Computed values

KCl2F [P4/mmm, no. 123] was studied in r2SCAN meta-GGA, where its CBM effective mass equals 0.56 m_0.
CaSb2S4 [R-3m, no. 166] was studied in HSE06+D3(BJ), where its CBM effective mass equals 0.30 m_0.
Within r2SCAN meta-GGA, NaLi3Zr2Se6 [C2] is found to have a CBM effective mass of 0.59 m_0.
Within r2SCAN meta-GGA, CsTlZrF6 [P312] is found to have a CBM effective mass of 1.34 m_0.
Within DFT (PBEsol), AcAg2BSeS3 [P1] is found to have a CBM effective mass of 0.54 m_0.
Within WC, zinc silicon nitride (ZnSiN2) [R-3m, no. 166] is found to have a CBM effective mass of 0.43 m_0.
Within r2SCAN+D3(BJ), LuHTeSe [Pm, no. 6] is found to have a CBM effective mass of 0.65 m_0.
ordered K0.5Rb0.5HF2 [I422, no. 97] was studied in r2SCAN meta-GGA, where its CBM effective mass equals 0.55 m_0.
Cs2P2S5O [Imm2, no. 44] was studied in PBEsol+D3(BJ) (remark: doubtful), where its CBM effective mass equals 0.60 m_0.
BeCd2ZnTe4 [R3m, no. 160] was studied in DFT-LDA, where its CBM effective mass equals 0.08 m_0.
Within LMBJ, KNaCdS2 [P2/c, no. 13] is found to have a CBM effective mass of 0.59 m_0.
Pb2CdTeO6 [Fm-3m] was studied in r2SCAN meta-GGA, where its CBM effective mass equals 0.36 m_0.
Within vdW-DF2, MgAlBF8 [Cm] is found to have a CBM effective mass of 0.61 m_0.
ordered InTe0.5S0.5 [Pmn2_1, no. 31] was studied in AK13 (remark: doubtful), where its CBM effective mass equals 0.25 m_0.
Within HSE06 hybrid DFT, Ba2LaTaSe6 [R-3, no. 148] is found to have a CBM effective mass of 0.39 m_0.
Within HSE06 hybrid DFT, CsFeF6 [R-3m, no. 166] is found to have a CBM effective mass of 3.13 m_0.